First-principles data

rev-vdW-DF2 predicts that an ordered monolayer of the phosphonic acid C12H11O3P (R-PO(OH)2 → RPO3H* + H*, R = biphenyl-4-yl, H* on a surface anion) on bare GaN(10-10) (3.04 molecules per nm², 1 per cell) (remark: this kind of calculation missed its lab check; such changes were mostly too negative; protons moved, so the layer isn't quite the equation's product) has a change in work function after coating, taken as the vacuum-level step with band bending neglected of 0.75 eV.
r2SCAN+rVV10 on rev-vdW-DF2 geometries predicts that an ordered monolayer of the amine C18H39N (R-NH2 → RNH2*, R = octadecyl) on bare RuAl(110) (3.19 molecules per nm², 2 per cell) (remark: this kind of calculation missed its lab check; r2SCAN+rVV10's magnetism here may be an artefact; such changes were mostly too negative) has a work function shift ΔΦ on coating of -2.38 eV.
rev-vdW-DF2 gives an ordered monolayer of the alcohol C4H10O (R-OH → RO* + H*, R = butyl, H* on a surface anion) on clean rutile SnO₂ (110) surface (4.66 molecules per nm², 2 per cell) (remark: this kind of calculation missed its lab check; sensitive to the slab's thickness; such changes were mostly too negative; protons moved, so the layer isn't quite the equation's product) a change in work function after coating, taken as the vacuum-level step with band bending neglected of -2.18 eV.
optB88-vdW on rev-vdW-DF2 geometries predicts that an ordered monolayer of the alkyne C6H10 (R-C≡CH → RCC* + ½ H2, R = butyl) on bare Al(111) (4.84 molecules per nm², 1 per cell) (remark: this kind of calculation missed its lab check; such changes were mostly too negative; noisy by about 0.05 eV; a thicker slab binds a little more weakly) has a work function shift ΔΦ on coating of -1.35 eV.
r2SCAN+rVV10 on rev-vdW-DF2 geometries gives an ordered monolayer of the thiol C18H38S (R-SH → RS* + H*, R = octadecyl, H* on a surface anion) on clean MgO(100) (4.55 molecules per nm², 2 per cell) (remark: this kind of calculation missed its lab check; such changes were mostly too negative; protons moved, so the layer isn't quite the equation's product) a change in work function after coating, taken as the vacuum-level step with band bending neglected of 0.66 eV.
rev-vdW-DF2 gives an ordered monolayer of the phosphonic acid C6H7O3P (R-PO(OH)2 → RPO3H* + ½ H2, R = phenyl) on clean Rh(111) single-crystal surface (4.02 molecules per nm², 2 per cell) (remark: this kind of calculation missed its lab check; such changes were mostly too negative) a work function shift ΔΦ on coating of -1.72 eV.
optB88-vdW on rev-vdW-DF2 geometries predicts that an ordered monolayer of the carboxylic acid C13H23F3O2 (R-COOH → RCOO* + ½ H2, R = 12,12,12-trifluorododecyl) on clean Co(0001) single-crystal surface (3.81 molecules per nm², 1 per cell) (remark: this kind of calculation missed its lab check; such changes were mostly too negative; noisy by about 0.05 eV) has a work function shift ΔΦ on coating of -0.51 eV.
r2SCAN+rVV10 on rev-vdW-DF2 geometries gives an ordered monolayer of the phosphonic acid C10H6F17O3P (R-PO(OH)2 → RPO3H* + H*, R = 1H,1H,2H,2H-perfluorodecyl, H* on a surface anion) on clean AlN(101̄0) (2.16 molecules per nm², 1 per cell) (remark: this kind of calculation missed its lab check; such changes were mostly too negative; protons moved, so the layer isn't quite the equation's product) a change in work function after coating, taken as the vacuum-level step with band bending neglected of 1.45 eV.
optB88-vdW on rev-vdW-DF2 geometries gives an ordered monolayer of the alcohol C10H5F17O (R-OH → RO* + H*, R = 1H,1H,2H,2H-perfluorodecyl, H* on a surface anion) on clean rutile TiO₂ (110) surface (2.09 molecules per nm², 2 per cell) (remark: this kind of calculation missed its lab check; sensitive to the slab's thickness; such changes were mostly too negative) a change in work function after coating, taken as the vacuum-level step with band bending neglected of -0.73 eV.
rev-vdW-DF2 gives an ordered monolayer of the alkene C14H28 (C-H* + R-CH=CH2 → C-CH2CH2R*, R = dodecyl) on H-terminated diamond(111), with one H on each top C atom (3.65 molecules per nm², 1 per cell) (remark: this kind of calculation missed its lab check; such changes were mostly too negative) a change in work function after coating, taken as the vacuum-level step with band bending neglected of -0.39 eV.
optB88-vdW on rev-vdW-DF2 geometries predicts that an ordered monolayer of the carboxylic acid C9H18O2 (R-COOH → RCOO* + ½ H2, R = octyl) on clean Ir(111) single-crystal surface (4.49 molecules per nm², 2 per cell) (remark: this kind of calculation missed its lab check; such changes were mostly too negative; noisy by about 0.05 eV) has a work function shift ΔΦ on coating of -2.12 eV.
rev-vdW-DF2 gives an ordered monolayer of the phosphonic acid C7H9O3P (R-PO(OH)2 → RPO3H* + ½ H2, R = benzyl) on clean Mo(110) single-crystal surface (3.58 molecules per nm², 1 per cell) (remark: this kind of calculation missed its lab check; such changes were mostly too negative) a work function shift ΔΦ on coating of -2.19 eV.
rev-vdW-DF2 predicts that an ordered monolayer of the thiol C6H6S (R-SH → RS* + ½ H2, R = phenyl) on clean Nb(110) single-crystal surface (3.72 molecules per nm², 2 per cell) (remark: this kind of calculation missed its lab check; such changes were mostly too negative; a ring has leant over, and binds through its carbons) has a work function shift ΔΦ on coating of -1.60 eV.
rev-vdW-DF2 predicts that an ordered monolayer of the carboxylic acid C13H23F3O2 (R-COOH → RCOO* + ½ H2, R = 12,12,12-trifluorododecyl) on clean Ta(110) single-crystal surface (4.35 molecules per nm², 1 per cell) (remark: this kind of calculation missed its lab check; such changes were mostly too negative; a carboxylate has bent over, and binds through its carbon too) has a work function shift ΔΦ on coating of -0.34 eV.
optB88-vdW on rev-vdW-DF2 geometries predicts that an ordered monolayer of the carboxylic acid C5H10O2 (R-COOH → RCOO* + H*, R = butyl, H* on a surface anion) on bare tetragonal SrTiO3(001), SrO-ended (3.3 molecules per nm², 1 per cell) (remark: this kind of calculation missed its lab check; such changes were mostly too negative) has a change in work function after coating, taken as the vacuum-level step with band bending neglected of 1.54 eV.
BEEF-vdW on rev-vdW-DF2 geometries gives an ordered monolayer of the aminosilane C22H49NSi (O-H* + R-SiMe2(NMe2) → O-SiMe2R* + HNMe2, R = octadecyl) on OH-terminated α-quartz SiO₂(0001) with 9.7 geminal OH groups per nm² (3.25 molecules per nm², 2 per cell) (remark: this kind of calculation missed its lab check; such changes were mostly too negative) a change in work function after coating, taken as the vacuum-level step with band bending neglected of -1.38 eV.